Computed values

- a-InGaZnO (In:Ga:Zn = 2:1:1), O atom (bonded to 2 In, 1 Ga and 1 Zn at 1.90 to 2.40 Å), defect-free quenched configuration #7: HSE06 on r2SCAN geometries (remark: such values missed their lab check; a learned potential made the glass) ¹⁷O quadrupole coupling C_Q (eQV_zz/h) 2.94 MHz
- gas-phase reaction CoCl2(PMe3) → CoCl2 + PMe3: a collision-limit estimate on ωB97M-V//PBE0-D3(BJ) (remark: not checked against measurements; a ground state's spin is unsure) upper-bound log10 k(p→∞) at 200 °C, with k in s⁻¹ 3.6, upper-bound log10 k(p→∞) at 300 °C, with k in s⁻¹ 5.9, upper-bound log10 k(p→∞) at 400 °C, with k in s⁻¹ 7.5
- aqueous [Sb(C2H6O7P2)(OH)(H2O)], seesaw, singlet, ligand bound by 2 phosphoryl O, protonated at alcohol O and phosphoryl O ×2; ligand, in any protonation state: 1-hydroxyethane-1,1-diphosphonate: ωB97M-V/SMD//B3LYP-D4 with no outer waters intrinsic atomic orbital (IAO) charge of the Sb atom 1.72 e, intrinsic atomic orbital charge on the 1-hydroxyethane-1,1-diphosphonate ligand -1.41 e, IAO fragment charge of the hydroxido ligand -0.45 e, IAO charge on the water ligand 0.15 e, net atomic charge of the most positive H from IAO population analysis 0.439 e
- gaseous GeBr4⁻, doublet, anion of: germanium tetrabromide: ωB97X-D3(BJ) Hirshfeld charge on Ge 0.18 e, minimum Hirshfeld charge on a single Br atom -0.34 e, maximum Hirshfeld atomic charge q$_{max}$(Br) -0.26 e, unpaired spin population on germanium from Hirshfeld analysis 0.29, lowest Hirshfeld atomic spin density among the Br atoms 0.10, highest Hirshfeld atomic spin density on any Br atom 0.26
- CoLuC$_{2}$ (space group Amm2, no. 38), r2SCAN-optimized geometry with lattice parameters a < b < c: LAK ⟨v$_{F}$⟩ 3.06 ×10⁵ m/s
- Pt in place of one Al atom 5.5 Å below the Al-terminated γ-TiAl(110) surface, indices of the four-atom cell: RPBE on rescaled rev-vdW-DF2 geometries (remark: the same calculation in rev-vdW-DF2 missed its lab check on pure metals) substitution energy E$_{sub}$ (Pt on the Al site, elemental solid reference states) -1.16 eV
- SiI$_{2}$* → SiI* + I* on the Si-terminated tetragonal MoSi$_{2}$(112) surface: harmonic transition-state theory on optB88-vdW//rev-vdW-DF2 (remark: the same calculation in rev-vdW-DF2 missed its lab check on barriers; the surface itself rearranges) log10 of the reverse rate coefficient in s⁻¹ per surface site at 300 °C, for unit coverages of the reacting species 9.4
- an extra Co atom in hydrogenated amorphous silicon nitride (SiN:H) with 20% H, charge 0, mean over cells' lowest sites: DD-PBE0 on r2SCAN geometries (remark: not checked against measurements; the glass is a bond-switching model; the glass settled further in some cells) solution energy referenced to the isolated Co atom -1.69 eV